Calculated properties

InGaZnO₄ (amorphous), O atom (bonded to 2 In, 1 Ga and 1 Zn; to 1 In, 1 Ga and 2 Zn without the defect; 2.80 Å from the defect) at interstitial H (charge +1; as a hydroxyl; nearest metals Zn at 2.4 Å, Zn at 2.5 Å, Zn at 2.6 Å, In at 2.7 Å and Zn at 2.9 Å)
functional: HSE06 on r2SCAN geometries
remark: such values missed their lab check; a learned potential made the glass; includes a lasting rearrangement of the glass
¹⁷O C_Q: 3.07 MHz

amorphous In-Ga-Zn-O (In:Ga:Zn = 2:3:1), O atom (bonded to 2 In and 1 Ga; 2.24 Å from the defect) at an O vacancy holding one H (charge +1; as H on metal; the missing O was bonded to 2 In, 1 Ga and 1 Zn; nearest metals Ga at 1.8 Å, In at 2.1 Å, Zn at 2.5 Å, In at 2.5 Å and In at 3.6 Å)
functional: HSE06 on r2SCAN geometries
remark: such values missed their lab check; a learned potential made the glass
¹⁷O C_Q: 5.84 MHz

amorphous In-Zn mixed oxide with a molar In-to-Zn ratio of 2:1, O atom (bonded to 2 In and 1 Zn; 3.14 Å from the defect) at an O vacancy (charge 0; the missing O was bonded to 3 In; nearest metals In at 1.6 Å, In at 2.0 Å, In at 2.3 Å, In at 3.6 Å and In at 3.6 Å)
functional: r²SCAN
remark: such values missed their lab check; a learned potential made the glass; it may ionize in a larger cell
¹⁷O C_Q: 4.35 MHz
EFG asymmetry parameter η: 0.28

amorphous In-Ga-Zn-O (In:Ga:Zn = 10:1:1), O atom (bonded to 3 In and 1 Ga at 2.09 to 2.24 Å), defect-free, melt-quenched sample 4
functional: LAK on r2SCAN geometries
remark: such values missed their lab check; a learned potential made the glass; the sign means little, as η is near 1
¹⁷O C_Q: 1.93 MHz

amorphous In-Zn oxide (In:Zn = 1:3), O atom (bonded to 1 In and 3 Zn; 3.97 Å from the defect) at interstitial H (charge -1; as H on metal; nearest metals Zn at 1.7 Å, Zn at 1.8 Å, Zn at 2.5 Å, Zn at 2.6 Å and Zn at 3.0 Å)
functional: HSE06 on r2SCAN geometries
remark: such values missed their lab check; a learned potential made the glass; usually not the lowest form at this charge; includes a lasting rearrangement of the glass
¹⁷O C_Q: -2.84 MHz

amorphous In-Ga-Zn-O (In:Ga:Zn = 2:1:2), O atom (bonded to 3 In and 1 Zn; 3.48 Å from the defect) at an O vacancy holding two H (charge 0; as two H on metals; the missing O was bonded to 2 In and 2 Zn; nearest metals In at 2.2 Å, In at 2.2 Å, Zn at 2.6 Å, Zn at 3.1 Å and In at 3.7 Å)
functional: r²SCAN
remark: such values missed their lab check; a learned potential made the glass
¹⁷O C_Q: -2.70 MHz
EFG asymmetry parameter η: 0.69

In₂O₃ (amorphous), O atom (of a hydroxyl; neighbours In at 2.14 Å (which has 6 O), In at 2.17 Å (6 O), In at 2.20 Å (5 O); H at 1.044 Å; 1.04 Å from the defect) at interstitial H (charge +1; as a hydroxyl; nearest metals In at 2.5 Å, In at 2.6 Å, In at 2.7 Å, In at 2.7 Å and In at 2.7 Å)
functional: HSE06 on r2SCAN geometries
remark: such values missed their lab check; a learned potential made the glass; the sign means little, as η is near 1
¹⁷O C_Q: 2.82 MHz
EFG asymmetry parameter η: 0.97

amorphous In-Ga-Zn-O (In:Ga:Zn = 5:1:3), O atom (bonded to 2 In and 1 Ga at 1.83 to 2.21 Å), defect-free, melt-quenched sample 3
functional: LAK on r2SCAN geometries
remark: such values missed their lab check; a learned potential made the glass
¹⁷O C_Q: 2.41 MHz